First-principles data

| Crystal | Case | Functional | Remark | Fragmentation energy at 0 K [eV] |
|---|---|---|---|---|
| gas-phase fragmentation of the MoO<sub>2</sub>H⁻ anion to MoO<sub>2</sub>⁻ and atomic hydrogen | - | ωB97M-V//ωB97X-D3(BJ) | not checked against measurements | 3.27 |
| unimolecular decomposition IrOBr<sub>2</sub>⁻ → Br⁻ + IrOBr in vacuum | - | ωB97M-V//ωB97X-D3(BJ) | not checked against measurements | 2.23 |
| dissociation of gaseous SiH<sub>3</sub>(NCO)⁻ into SiH<sub>3</sub>⁻ and NCO | - | ωB97M-V//ωB97X-D3(BJ) | not checked against measurements; the ion is at best metastable | 3.15 |
| the gas-phase dissociation tBuCHO⁺ → (CH3)2CCHO⁺ + CH3 | parent molecule: 2,2-dimethylpropanal | ωB97M-V//ωB97X-D3(BJ) | not checked against measurements | 1.95 |
| the gas-phase dissociation PtOCl2⁺ → PtOCl⁺ + Cl | - | ωB97M-V//ωB97X-D3(BJ) | not checked against measurements | 2.58 |
| the gas-phase dissociation SiMe3(O2CH)⁺ → SiMe2(O2CH) + CH3⁺ | - | ωB97M-V//ωB97X-D3(BJ) | not checked against measurements | 4.37 |
| gas-phase dissociation Cu(nacnac)(NH3)⁺ → Cu(NH3) + nacnac⁺ (rearranged) | nacnac: N,N'-dimethyl-2,4-pentanediiminato | ωB97M-V//ωB97X-D3(BJ) | not checked against measurements | 2.16 |
| gas-phase dissociation AlMe(Me-amd)⁻ → AlMe + Me-amd⁻ | Me-amd: N,N'-dimethylacetamidinato | ωB97M-V//ωB97X-D3(BJ) | not checked against measurements | 1.95 |
| removal of a neutral NCO fragment from Mg(NCO)<sub>2</sub>⁺ in vacuum to leave Mg(NCO)⁺ | - | ωB97M-V//ωB97X-D3(BJ) | not checked against measurements | 1.89 |
| gas-phase dissociation CF2ClCF2Cl⁻ (much stretched) → CF2ClCF2⁻ (as loosely held pieces) + Cl | parent molecule: 1,2-dichlorotetrafluoroethane | ωB97M-V//ωB97X-D3(BJ) | not checked against measurements | 1.86 |
| the gas-phase dissociation c-C4H8⁺ → C4H7 (SMILES [CH]1CCC1) + H⁺ | parent molecule: cyclobutane | ωB97M-V//ωB97X-D3(BJ) | not checked against measurements | 8.05 |
| the gas-phase dissociation Hf(MeCp)2Me(OMe)⁺ → Hf(MeCp)Me(OMe)⁺ + MeCp | - | ωB97M-V//ωB97X-D3(BJ) | not checked against measurements | 2.31 |